Task: estimate the GGA-PBE result for AlInNSb [P3m1, #156].
Answer: mean atomic volume 22.1 A^3/atom

Q: What does PET-OMat-S (machine-learned potential) give for Al$_{2}$GaP$_{2}$As [Cm, #8]?
A: The mean atomic volume is 21.7 A^3/atom.